Computed values

When Nb on the Sn site (Nb_Sn) (site 2 of 3) in Sn3S2Se4 (space group P3m1) (site fraction 1/12) is calculated with PBE+D3(BJ) (remark: doubtful), the substitutional energy is -1.17 eV.
When As on the S site (As_S) (site 1 of 2) in SnSTe (space group P3m1) (site fraction 1/8) is calculated with rev-vdW-DF2 (remark: doubtful: it includes the strain energy of another functional's geometry), the substitutional energy is 0.96 eV.
We ran PBEsol on Sn on the Al site (Sn_Al) in PtCuAl4 (space group I422) (site fraction 1/16) (remark: doubtful: it includes the strain energy of another functional's geometry) and found that its substitutional energy is 0.49 eV.
When Br substituting for Se in HfSe2 (space group P-3m1) (under -3% of biaxial strain in the (0001) plane, 1 in 18) is calculated with PET-MAD-S 1.6+D3(BJ) (machine-learned potential), the substitutional energy is -0.55 eV.
We ran PET-OMat-S (machine-learned potential) on Ba on the Sr site (Ba_Sr) in MgCu2-type SrPt2 (site fraction 1/8) and found that its substitutional energy is 0.46 eV.
We ran r2SCAN on Cd on the Na site (Cd_Na) in disodium sulfate-V (site fraction 1/8) and found that its substitutional energy is 3.98 eV.
We ran r2SCAN+rVV10 on Cr substituting for Mo in WMoS2Te2 (space group P-6m2) (under -1.6% of biaxial strain in the (0001) plane (on the ordered crystal's own axes), 1 in 4) and found that its substitutional energy is 1.14 eV.
When Sb substituting for Te (site 2 of 2) in Cd2Zn3S3Te2 (space group R3m) (1 in 8) is calculated with LDA (remark: doubtful: it includes the strain energy of another functional's geometry), the substitutional energy is 1.29 eV.
When In on the Sn site (In_Sn) in KRbSn2O3 (space group R-3m) (site fraction 1/8) is calculated with PBEsol, the substitutional energy is 1.17 eV.
We ran PET-OMAD-S (machine-learned potential) on Ag substituting for Ir in Zr2Ir (space group I4/mcm) (1 in 8) and found that its substitutional energy is 2.01 eV.
When Sb on the Bi site (Sb_Bi) in CsBi2 (space group Fd-3m) (site fraction 1/16) is calculated with PBEsol, the substitutional energy is 0.10 eV.
We ran LDA on Sb on the Se site (Sb_Se) in TiMoSe2Te2 (space group P-6m2) (ε_biaxial = -0.8%, strain plane (0001) in the ordered-cell basis, doping level 1/8) (remark: doubtful: it includes the strain energy of another functional's geometry) and found that its substitutional energy is 1.58 eV.
When Sb on the Si site (Sb_Si) (site 3 of 3) in MoSi3C4 (space group P3m1) (site fraction 1/12) is calculated with r2SCAN, the substitutional energy is 3.41 eV.
We ran vdW-DF on As on the S site (As_S) (site 1 of 2) in 4H-stannic sulfide (site fraction 1/16) (remark: doubtful: it includes the strain energy of another functional's geometry) and found that its substitutional energy is 2.10 eV.
We ran PBE on Sn substituting for Si in PdSi (space group P213) (1 in 16) and found that its substitutional energy is 0.30 eV.
We ran AM05 on In on the Zn site (In_Zn) in ScZnAlO4 (space group R3m) (ε_biaxial = -3%, strain plane (0001) in the ordered-cell basis, doping level 1/4) (remark: doubtful: it includes the strain energy of another functional's geometry) and found that its substitutional energy is 2.19 eV.
We ran MACE-MPA-0 (machine-learned potential) on Cu substituting for Ni (site 3 of 3) in PdNi3Si4 (space group Pm) (1 in 12) (remark: doubtful: it relaxed to a cell whose proportions differ from the given one's by over 8%) and found that its substitutional energy is 1.22 eV.
We ran PBEsol on Cl on the S site (Cl_S) (next to 2 Ga and 1 In) in InGaS2 (space group Pmn21) (site fraction 1/16) and found that its substitutional energy is 0.41 eV.
When Sb on the Te site (Sb_Te) in Sn2S3Te (space group P3m1) (site fraction 1/4) is calculated with AM05 (remark: doubtful: it includes the strain energy of another functional's geometry), the substitutional energy is 0.07 eV.
We ran PBE on Al substituting for Ge in GeSi4 (space group C2/m) (1 in 6) and found that its substitutional energy is 0.68 eV.
When Ta on the W site (Ta_W) (next to 4 Mo and 4 W) in W3Mo4 (space group R3m) (site fraction 1/12) is calculated with PBEsol, the substitutional energy is -0.49 eV.
When B substituting for Si (site 4 of 4) in SiSn (space group P1) (1 in 16) is calculated with PBE (remark: doubtful: it includes the strain energy of another functional's geometry), the substitutional energy is 0.93 eV.
We ran PBE+D3(BJ) on P on the Se site (P_Se) (site 1 of 2) in Bi3Te2Se (space group P3m1) (site fraction 1/6) (remark: doubtful) and found that its substitutional energy is 1.18 eV.
We ran PBEsol on B on the C site (B_C) (next to 5 Hf and 1 Ti) in Hf2TiC3 (space group I4/mmm) (site fraction 1/15) and found that its substitutional energy is 1.21 eV.